DFT results

r2SCAN+rVV10 on r2SCAN geometries run on (100)-oriented Si slab with a 2×1 reconstruction and every dimer atom singly terminated by Cl, one impact of a neutral 25 eV Xe atom, incident along the normal, aimed at a point 0.1 Å from the highest Si atom, on a line that passes 0.75 Å from Cl 1.9 Å above the top and 0.10 Å from Si at the top, slab at 0 K (remark: not checked against measurements; one trajectory, not a mean) finished: lasting energy change (of the relaxed slab and whatever left it, at rest, over the untouched slab and the free projectile) = 5.04 eV